First-principles data

formula & space group & system & functional & remark & EA [eV] & observed \\
\hline
Sn$_{2}$PtSe$_{6}$ & R$\bar{3}$, No. 148 & free-standing 2D crystal, layer number N = 1 & rev-vdW-DF2 & - & 4.9 & - \\
Hg2SeTe & Pmn21 & (010) surface, 9.0 Å film & TASK & - & 4.1 & - \\
(100)-oriented Na$_{2}$CdTiO$_{4}$ surface & I$\bar{4}$, No. 82 & film 10.2 angstroms in thickness & HSE06 & - & 3.1 & - \\
HgZn4S3Te2 & Cm & (010) surface, 4.1 Å film & optPBE-vdW & - & 3.7 & - \\
AuInTe$_{2}$ & - & neutral Au monovacancy in a sheet, 32 atoms/cell & r2SCAN & - & 4.6 & - \\
(001)-oriented γ-manganese dioxide surface & C2/m, No. 12 & film 10.5 angstroms in thickness & r2SCAN & not the ground state & 7.0 & MnO2 (β, P42/mnm): electron affinity 5.29 eV (pyrolytic, n-type, high vacuum after heat treatment) \\
(001)-oriented PbAl$_{2}$TiO$_{6}$ surface & C2/c, No. 15 & film 8.3 angstroms in thickness & r2SCAN & - & 3.6 & - \\
Cs2K2OsO4 & C2/m & (010) surface, 9.6 Å film & AM05 & - & 1.6 & - \\